{"compound": "dicobalt boride", "space_group": "I4/mcm, No. 140", "method": "HSE", "remark": "doubtful: the cells may differ in a second way, such as a distortion that only some of them made, so their differences needn't come from the stated change", "magnetic moment [μB/atom]": 0.97, "expt.": "saturation moment per atom 0.507 μB (printed per 3d atom)"}
{"compound": "Mg4MnSe4Te", "space_group": "I-4", "method": "r²SCAN", "magnetic moment [μB/atom]": 0.50}
{"compound": "Rb2PuO2Cl4", "space_group": "C2/m, No. 12", "system": "+2.4% (001) biaxial strain", "method": "r²SCAN", "magnetic moment [μB/atom]": 0.22}
{"compound": "IrNi3Cu3", "space_group": "I4mm, No. 107", "method": "r²SCAN", "magnetic moment [μB/atom]": 0.31}